C15 Pt2Sr, substitutional barium on the strontium site, substitution level 1/8
functional: r²SCAN
lattice constant a: 7.849 angstrom
average bond length at the dopant site (16 nearest neighbors): 3.318 angstrom
volumetric strain based on volume per atom: 0.844 %

MoNW (space group Imma, No. 74), (1 1 0)-oriented surface, t_film = 7.4 Å
functional: PBEsol
E_vac − EF: 4.39 eV

AlBN2 (space group Cm, No. 8)
functional: PET-OMat-S (machine-learned potential)
formation energy: -1.15 eV atom⁻¹

CoMg4O5 (space group Immm, No. 71)
functional: PBE
total magnetic moment per atom: 0.30 μB per atom

SnPtS2Se2 (space group P2/m), sheet, 3 layers
functional: r2SCAN+D3(BJ)
remark: doubtful
orientationally averaged effective hole mass (harmonic average): 0.950 mₑ

B2NP (space group R3m, No. 160), (11-20)-oriented surface, t_film = 5.8 Å
functional: PBE
remark: doubtful: it includes the strain energy of another functional's geometry
surface energy per unit area: -0.04 J/m^2

O8SiSnTiZr (space group I-4m2, No. 119)
functional: RPBE
remark: doubtful: it includes the strain energy of another functional's geometry
formation energy: -2.26 eV atom⁻¹

B2 NiGa (space group Pm-3m)
functional: PBE
lattice constant a: 2.918 angstrom
experiment: a = 2.886 Å (B2)

MoNiSi (space group F-43m, No. 216), (1 1 0)-oriented surface, t_film = 5.9 Å
functional: PBE
E_vac − EF: 4.74 eV

zinc blende tin carbide
functional: PET-MAD-S 1.6 (machine-learned potential)
volume: 16.1 Å³ per atom

Hf2O8SnZr (space group Pmmm, No. 47), substitutional lanthanum on the hafnium site (site 1 of 2), substitution level 1/4
functional: PBE
remark: doubtful
calculated largest Eg near the Fermi energy: 2.224 eV

Si2TiW (space group P-6m2, No. 187), substitutional gallium on the silicon site, 25% Ga-doped
functional: rSCAN
mean density of states in a window of roughly ±0.4 eV centred on EF: 0.539 states/eV per atom